First-principles data

## SiO₂(0001) (α-quartz, 9.7 geminal silanols per nm² as prepared) after adsorption of HF to a coverage of 4.2 per nm², removal of one surface atom as H2O(g), 1.44 nm² cell
HSE06//r²SCAN+rVV10 results
remark: not checked against measurements; a rebuilt layer, which a real surface needn't reach; an upper bound
removal energy (at the easiest site found, with any ligands taken from the surface): 0.48 eV

## surface-hydroxylated m-HfO₂(-111) (2.3 OH_t and 2.3 OH_br per nm²), C atom (bonded to 3 H and In; one of 2 alike) of intact adsorbed InMe3, coverage 0.76 per nm²
HSE06 ΔSCF on r²SCAN+rVV10 geometries results
remark: not checked against measurements
core-level C 1s binding-energy shift (relative to C bonded to 3 H and In in gaseous InMe3): -0.63 eV

## wurtzite GaN, Mg–vacancy defect pair (Mg_{Ga}–V_{N}), charge +1, spin 1/2, about Cs symmetry, nucleus: Ga with 4 N at 1.93 to 1.98 Å, 3.06 Å from the atom with the most spin, mean of 2 alike, the lower in isotropic coupling's size of 2 such
DD-PBE0 on HSE06 geometries results
remark: this charge is never the stable one
quadrupole coupling eQVzz/h of ⁶⁹Ga: 10.9 MHz
net spin on the atom (in its Voronoi cell): 0.004 electrons

## monoclinic Hf₀.₅Zr₀.₅O₂, space group P21/c, with Ge substituted on 6.25% of the cation sublattice, clamped to the polar phase's (111) plane at +2% biaxial strain, in its own lowest orientation, one quasi-random Hf15Zr15Ge2O64 cell
r²SCAN+rVV10 results
mean Bader charge of Ge: 2.51 e
mean Bader charge of Hf: 2.72 e
mean Bader charge of Zr: 2.68 e
mean Bader charge of O: -1.34 e

## reaction 8 Al(CH3CH(CH2)CH3)3(g) + TaCl5(g) → Al3Ta(s) + 5 Al(CH3CH(CH2)CH3)2Cl(g) + 14 CH3C(CH2)CH3(g) + 7 H2(g)
RPBE//rev-vdW-DF2 results
remark: this method missed its lab check, putting depositions too far uphill
electronic reaction energy: 3.00 eV
reaction free energy with each gas at 1 bar (200 °C): -11.15 eV
reaction free energy with each gas at 1 bar (300 °C): -13.68 eV
reaction free energy with each gas at 1 bar (400 °C): -16.21 eV

## amorphous ternary oxide containing gallium and zinc in a mole ratio of 5 to 1, Zn atom (bonded to 5 O; 3.70 Å from the defect) at an O vacancy (charge 0; the missing O was bonded to 3 Ga; nearest metals Ga at 1.5 Å, Ga at 1.9 Å, Ga at 2.5 Å, Ga at 3.1 Å and Ga at 3.5 Å)
LAK on r²SCAN geometries results
remark: such values missed their lab check; a learned potential made the glass
quadrupole coupling C_Q of ⁶⁷Zn: -22.3 MHz

## amorphous In-Ga-Zn-O (In:Ga:Zn = 5:1:6), O atom (of those within 4 Å) whose 1s level changes most at an O vacancy (charge 0)
LAK with a full core hole on r²SCAN geometries results
remark: such values missed their lab check; a learned potential made the glass; some sites may ionize in a larger cell; some sites include a lasting rearrangement of the glass
centroid of the O K-edge absorption (over 528 to 548 eV, with 1 eV broadening, calibrated to ZnO's measured peak, highest of 15 sites): 538.76 eV
scatter (1σ) of the centroid of the O K-edge absorption (over 15 sites): 0.22 eV
shift of the onset of the O K-edge absorption (relative to the same atom without the defect, mean over 15 sites): -0.15 eV
shift of the onset of the O K-edge absorption (relative to the same atom without the defect, lowest of 15 sites): -0.50 eV
shift of the onset of the O K-edge absorption (relative to the same atom without the defect, highest of 15 sites): 0.59 eV
scatter (1σ) of the shift of the onset of the O K-edge absorption (over 15 sites): 0.34 eV

## Σ7 (21-30)[0001] symmetric tilt grain boundary in hcp Hf
PBEsol results
remark: the same calculation in r2SCAN missed its lab check; may depend on the cell's size
grain boundary energy: 0.694 J/m²

## Ge-substituted In₂O₃ (Ia-3, 3.12% of In atoms replaced, dopant density 9.5×10²⁰ cm⁻³), periodic array of neutral dopants, site beside 6 O, at the undoped r2SCAN lattice, site symmetry -3, no spin-orbit coupling
HSE06 on r²SCAN geometries results
remark: not checked against measurements; another form is close in energy, and other methods may prefer it
band velocity relative to the undoped band's (corrected for the array's band folding, at the Fermi surface): 1.01
spectral weight kept by the unfolded band (at the Fermi surface): 97 %
share of the band on Ge (at the Fermi surface): 2.5 %
share of the band on the replaced atom before doping (at the Fermi surface): 1.7 %

## unsaturated bond on a Ga atom bonded to three N atoms, close to the interface of SiO₂ on the polar faces of Al₀.₂₅Ga₀.₇₅N, 0.6 Å into the Al0.25Ga0.75N from interface 1, the metal face, (0001), of Al0.25Ga0.75N against SiO2, total charge 0, reaction: Ga• + HCl → Ga-Cl + H
r²SCAN+rVV10 results
remark: one path at one site in one model; the released atom ends up bonded, not free; an end point may not be fully relaxed; may include a change elsewhere in the stack; the path dips below its start; not checked against measurements
energy of the initial state relative to the neutral dangling bond alone and HCl in the gas: 0.00 eV

## Σ19 [-111] symmetric tilt boundary on (532) planes in face-centered cubic Ir
PBEsol results
remark: the same calculation in r2SCAN missed its lab check
grain boundary energy: 1.718 J/m²

## gas-phase ligand exchange Ru(Me-amd)2(CO)2 + BH3 → RuH(Me-amd)(CO)2 + BH2N(C(CH3)(NCH3))(CH3), Me-amd: N,N'-dimethylacetamidinate
ωB97X-D3(BJ) results
B-N distance (new bond in the second product): 1.60 Å
B-N Mayer bond order (new bond in the second product): 1.62
Hirshfeld charge on the B in the second product: 0.03 e

## Ge dangling bond (backed by two O and one Ge) with added F near the interface of GeO2 on Ge(001) (model 2), 1.2 Å into the amorphous GeO2 from interface 1
HSE06 results
remark: one site in one model; shallow levels aren't counted; a lower structure may be missing
stable charge across the gap of Ge: 0.00 e

## an isolated pair of neutral Sn and I atoms, lowest electronic state found, positive if the I end is positive
scalar-relativistic r²SCAN results
dipole moment (2.4 Å apart): -0.28 D

## gas-phase dissociative electron attachment e⁻ + CF3C≡CF → CF3⁻ + C2F, parent molecule: tetrafluoropropyne
ωB97M-V//ωB97X-D3(BJ) results
remark: not checked against measurements
thermochemical threshold energy at 0 K: 3.53 eV

## Ni–Os pair (neutral atoms, isolated), lowest electronic state found, spin-unrestricted
scalar-relativistic LDA results
remark: unlike r2SCAN's
net number of unpaired spins (1.5 Å apart): 2

## surface reaction cyclo[CH₂CH₂CH₂CH₂CH₂CH](ads) → cyclo[CH₂CH₂CH₂CH₂CHCH](ads) + H(ads) on Ru(10-15)
harmonic transition-state theory on RPBE//rev-vdW-DF2 results
log10 of the forward rate constant in s⁻¹ (200 °C): 12.8
log10 of the forward rate constant in s⁻¹ (300 °C): 12.9
log10 of the forward rate constant in s⁻¹ (400 °C): 13.0
log10 of the backward rate constant in s⁻¹ (300 °C, per site at unit coverages): 6.5

## gas-phase reaction CHBr3 → CHBr2 + Br
PBE0-D3(BJ) results
C-Br distance to the leaving ligand in the reactant: 1.920 Å
total Wiberg-Mayer bond order to the leaving ligand: 1.00
relaxed force constant of the bond that breaks: 240 N/m
Bader charge on the leaving ligand in the reactant: -0.03 e
electronic dissociation energy to unrelaxed fragments: 288 kJ/mol

## aqueous half-reaction [CuF2(H2O)4] + e⁻ ⇌ [CuF2]⁻ + 4 H2O
LC-ωPBE-D3(BJ)/SMD//B3LYP-D4 with no outer waters and a literature proton hydration energy results
remark: the same calculation in ωB97M-V/SMD missed its lab check; the method's mean absolute error on like measurements is 0.44 V
standard reduction potential vs SHE: 0.57 V

## reactant complex (RC) for MoOF₄ + Si(NH₂)₄ → MoO(NHSi(NH₂)₃)F₃ + HF in the gas phase, singlet; second reactant: a molecular model of an amino group; surface modeled: silicon nitride
ωB97X-D3(BJ) results
entropy at 298 K and 1 bar relative to the separated reactants: -156.6 J/(mol K)
total Hirshfeld charge on the first reactant's atoms: -0.15 e

## oxidative attack by aqueous H₂O₂ on the Ge–H bond of the Ge model cluster GeH(GeH₃)₂-H, 1 further explicit water, etchant at 1 mol/L, one-step oxidation
ωB97M-V/SMD//B3LYP-D4 results
remark: this method missed its lab check; the change with temperature is unreliable; B3LYP-D4 and ωB97M-V disagree, so the saddle may be misplaced; probably too high, as this functional overestimates saddles with a long O-O bond; ωB97M-V's barriers for Ge and SiGe are far above those from measured etch rates
Gibbs energy barrier at 80 °C (largest rise from the reactants or any minimum reached first): 171.2 kJ/mol
log10 of the Eyring rate per bond in s⁻¹ (80 °C, 1 mol/L of etchant): -12.5

## gaseous ReO, name: rhenium monoxide
r²SCAN-D4//ωB97X-D3(BJ) results
remark: not checked against measurements
anion vertical detachment energy: 1.52 eV

## gaseous TeI3, name: tellurium triiodide
ωB97X-D3(BJ) results
shortest Te-I distance (center to ligand): 2.629 Å
longest Te-I distance (center to ligand): 2.761 Å
smallest I-Te-I angle: 95 degrees
largest I-Te-I angle: 143 degrees

## clean Co(0001), tricarbonyl(trimethylenemethane)ruthenium adsorbed on a full inhibitor layer of 3-hexyne (bound by hexyne → C6H9* + ½ H2; 3.4 per nm²), less one molecule per cell,, 1.47 nm² cell, gas at 10 Pa
transition-state theory on optB88-vdW//r²SCAN+rVV10 results
remark: not checked against measurements; the reference layer relaxed to a lower form; with estimated vibrations
log10 of the equilibrium fractional coverage by the intact molecule, ignoring reactions (250 °C): -5.9

## amorphous In-Ga-Zn-O (In:Ga:Zn = 1:3:6), Ga atom (bonded to 4 O; 3.42 Å from the defect) at an O vacancy (charge 0; the missing O was bonded to 2 Ga and 1 Zn; nearest metals Ga at 1.3 Å, Ga at 1.7 Å, Zn at 2.3 Å, Ga at 3.1 Å and Zn at 3.1 Å)
r2SCAN results
remark: not checked against measurements; a learned potential made the glass; with the core hole its sign may differ
initial-state Ga 1s binding-energy shift (relative to its element's mean in the defect-free film): 0.03 eV
initial-state Ga 1s binding-energy shift (relative to the same atom without the defect): 0.00 eV

## bare TiN(100) surface, reaction Ru(EtCp)(dmpd) → Ru(dmpd)* + EtCp* (Ru(EtCp)(dmpd) = (2,4-dimethylpentadienyl)(ethylcyclopentadienyl)ruthenium) at a full inhibitor layer of ethanol (bound by EtOH → C2H5O* + ½ H2; 6.7 per nm²), less one molecule per cell,, 1.78 nm² cell, gas at 10 Pa
transition-state theory on r²SCAN+rVV10 results
remark: not checked against measurements; a surface atom is drawn up, over an unknown barrier; from a constrained structure, not a true saddle; its electronic state is in doubt; with estimated vibrations
Arrhenius activation energy of the reaction from the adsorbed state (250 °C): 4.09 eV
log10 of the prefactor of the reaction from the adsorbed state in s⁻¹ (250 °C): 13.9
log10 of the rate constant of the reaction from the adsorbed state in s⁻¹ (250 °C): -25.6
log10 of the reaction probability per collision (250 °C): -38.7

## amorphous In-Ga-Zn-O (In:Ga:Zn = 2:2:1), O atom (bonded to 2 In and 2 Ga; 3.41 Å from the defect) at interstitial H (charge -1; as a hydroxyl; nearest metals Ga at 2.5 Å, In at 2.7 Å, Ga at 3.2 Å, In at 3.2 Å and Ga at 3.5 Å)
HSE06 on r²SCAN geometries results
remark: such values missed their lab check; a learned potential made the glass; it may ionize in a larger cell; metals trap two of the electrons, and in HSE06 such forms are almost never as stable as charge +1; includes a lasting rearrangement of the glass
quadrupole coupling C_Q of ¹⁷O: 2.99 MHz

## Zr-site Al in TiN(111)/o-phase Hf₀.₅Zr₀.₅O₂/TiN(111), 2.8 Å from the electrode's outer plane at interface 1, at a site bonded to 6 O, 6.3×10¹³ per cm²
PBEsol results
remark: one site in one model; not checked against measurements
formation energy at the electrode's Fermi level (against fcc Al and hcp Zr): 0.99 eV

## HF₂⁻-mediated Ge–Si bond scission in the SiGe model cluster GeH₂(OH)-SiH₃ in water, 3 further explicit waters, etchant at 1 mol/L, direct path with no adduct
ωB97M-V/C-PCM//B3LYP-D4 results
remark: this method missed its lab check; the change with temperature is unreliable; ωB97M-V's barriers for Ge and SiGe are far above those from measured etch rates
log10 of the Eyring rate per bond in s⁻¹ (80 °C, 1 mol/L of etchant): -10.0

## Si(100)-(2×1), with one H on each dimer atom versus amorphous SiO2 with 4.1 OH per nm², initial uptake of MoCl5 after the inhibitor acetic acid (100 Pa; a layer with a one-molecule gap in each cell wherever it stays), precursor at 10 Pa
transition-state theory on HSE06-D3(BJ)//r²SCAN+rVV10 (no better than guessing on published processes) results
remark: r2SCAN+rVV10 missed its lab check on sticking probabilities; first steps on ideal surfaces, not a film's selectivity; one patch of a glass that a learned potential made; the slab has a lower form; this approach missed its lab check on selectivity
log10 of the uptake rate on H-terminated Si over that on SiO2 (250 °C): 4.4

## gaseous SnCl2(NHMe2), name: dichloro(dimethylamine)tin
PBE0-D3(BJ)//ωB97X-D3(BJ) results
remark: not checked against measurements
vertical ionization energy: 8.80 eV
adiabatic ionization energy: 8.38 eV
adiabatic electron affinity: 0.77 eV
anion vertical detachment energy: 2.04 eV

## clean C54-TiSi₂(001) surface, tetrakis(dimethylamido)hafnium adsorbed on a full inhibitor layer of butylphosphonic acid (bound by BuPO3H2 → PC4H10O3* + H*; 3.8 per nm²), 1.57 nm² cell
r²SCAN+rVV10 results
remark: the slab has a lower form
shortest distance from the molecule's H to an inhibitor's O: 2.46 Å
height of the precursor's Hf above the undisturbed layer's top heavy atom: 0.8 Å
net Bader charge of the adsorbed molecule: 0.02 e